NiPtBr6 (space group #148) / HSE (remark: not the ground state; without LO-TO splitting) / ω_max(Γ) 224 1/cm
Hf2TiN2 (space group #166), shear strain of +2.25% between the [0001] and [1-100] directions / BEEF-vdW / strain energy 2.491 meV per atom / shearing stress 2.567 GPa
NaLi3Cl2I2 (space group #5) / GGA-PBEsol (remark: without LO-TO splitting) / ω_max(Γ) 372 1/cm
Sr2Rh3Mg (space group #166) / r²SCAN / max. Γ phonon freq. (computed cell) 291.5 1/cm